Calculated properties

Crystal, Case, Method, Remark, Result
O vacancy near the amorphous Al2O3/amorphous InGaZn4O7 interface, "5.2 Å deep in a-Al2O3 from interface 1, bonded to 3 Al, for E_F at the valence band edge of a-InGaZn4O7 and O2 molecules as the reservoir", DFT (r2SCAN), one site in one model; a nearby site is lower; a lower state of another sort isn't counted; includes a wider rearrangement of the stack; not converged with the cell's size; a lower structure may be missing; not checked against measurements, formation energy of the +2 charge state 0.75 eV
amorphous InGaZnO4 of low density (5.53 g/cm³), "Ga atom (bonded to 4 O; 3.44 Å from the defect) at an O vacancy (charge 0; the missing O was bonded to 3 In and 1 Ga; nearest metals In at 1.5 Å, Ga at 1.8 Å, In at 2.6 Å, In at 2.7 Å and Ga at 3.2 Å)", HSE06 on r²SCAN geometries, such values missed their lab check; a learned potential made the glass; includes a lasting rearrangement of the glass, NQCC C_Q for Ga-71 -16.0 MHz